DFT results

| Crystal | Symmetry | Functional | Remark | Total magnetic moment per atom [μ_B/atom] |
|---|---|---|---|---|
| Li3NbO4 | #13 | r2SCAN | - | 0.00 |
| YSc3O6 | #15 | PBE | - | 0.00 |
| Ta5NiGa3 | #193 | r2SCAN+rVV10 | - | 0.00 |
| Li2Ba3Cd2S6 | #166 | r2SCAN+rVV10 | - | 0.00 |
| LiAlSiS4 | #7 | r2SCAN+rVV10 | - | 0.00 |
| Mn5ZrSi8O24 | #21 | r2SCAN+U+rVV10 | the magnetic order is undecided | 0.00 |
| NaCaBi | #62 | r2SCAN+rVV10 | - | 0.00 |
| NiZn2Ga2 | #69 | r2SCAN | - | 0.00 |
| SbAsO3 | #146 | r2SCAN+rVV10 | - | 0.00 |
| Na2PtS2 | #71 | r2SCAN | - | 0.00 |
| RbLu2F7 | #176 | r2SCAN | - | 0.00 |
| Sr3AsN | #62 | r2SCAN+rVV10 | - | 0.00 |
| TlAgI4 | C2 | PBE | - | 0.00 |
| Lu2TaN3I2 | #160 | r2SCAN+rVV10 | - | 0.00 |
| MnCo4Al8 | #139 | r2SCAN | - | 0.43 |
| ThMnCN | #62 | r2SCAN+rVV10 | - | 0.00 |
| BaTiO3 | P63/mmc | r2SCAN+rVV10 | - | 0.00 |
| Ag3Co2F7 | #12 | r2SCAN+U | - | 0.00 |
| BiMnTaO6 | #163 | r2SCAN+U | - | 0.00 |
| Sr3Fe2O7 | #139 | r2SCAN | the magnetic order is undecided | 0.00 |
| CsMnVO4 | #216 | r2SCAN | - | 0.00 |
| H26Si14C5O25 | #1 | r2SCAN+rVV10 | - | 0.00 |
| TlOs2O4(PO4) | #1 | r2SCAN | the magnetic order is undecided | 0.05 |
| Rh2OsO6 | #136 | r2SCAN | - | 0.00 |
| Cs2GaTeI3 | #38 | r2SCAN+rVV10 | - | 0.00 |
| MnC2O5 | Fdd2 | PBE | - | 0.00 |
| ScNi3B | #221 | r2SCAN | - | 0.00 |
| VBrCl | P3m1 | r2SCAN+rVV10 | - | 0.00 |
| USbAs | #139 | r2SCAN+rVV10 | - | 0.00 |
| Hf9Re4Sn | P63/mmc | r2SCAN | - | 0.00 |
| OsInGa2 | #136 | PBE | - | 0.00 |
| LuTaO4 | P21/m | r2SCANh | - | 0.00 |